DFT results

## H adatom on Ru(0001) already carrying 11.8 O atoms/nm², supercell area of 1.02 nm²
RPBE//rev-vdW-DF2 results
remark: the same calculation in rev-vdW-DF2 missed its lab check on clean surfaces
H₂(g)-referenced formation energy: 0.02 eV
ΔE_ads relative to the clean surface (positive = weaker adsorption): 0.49 eV

## CH₃N/Mo(321) adsorption system
r²SCAN+rVV10//rev-vdW-DF2 results
remark: the same calculation in rev-vdW-DF2 missed its lab check
reaction energy to form it from the gases CH₄, NH₃ and H₂: -0.51 eV

## interstitial O in amorphous InGaZnO4 (cooled at 3 K/ps), at a site where it rests at charge 0 as a peroxide ion, with O bonded to Zn at 1.97 Å, Ga at 2.11 Å, In at 2.29 Å, and O bonded to Zn at 2.08 Å, Zn at 2.14 Å, Fermi level at the conduction band minimum, against ½O2
r²SCAN results
remark: a learned potential made the glass; not checked against measurements, and a related check on crystals missed; one site in one model
formation energy in charge state -2: -0.77 eV